Q: What does r2SCAN give for an O atom (bonded to 2 In and 1 Ga; 2.89 Å from the defect) at interstitial H (charge -1; as H on metal; nearest metals Zn at 1.6 Å, Zn at 1.7 Å, Ga at 2.7 Å, Zn at 3.1 Å and In at 3.1 Å) in amorphous InGaZnO4 of low density (5.24 g/cm³) (remark: not checked against measurements; a learned potential made the glass; usually not the lowest form at this charge; without the cell's charged background, about 0.2 eV higher per unit of positive charge; with the core hole its sign may differ)?
A: The initial-state contribution to the O 1s binding energy shift from the average over O atoms in the defect-free film is -0.09 eV and the initial-state ΔBE(O 1s) vs. the same atom without the defect is -0.09 eV.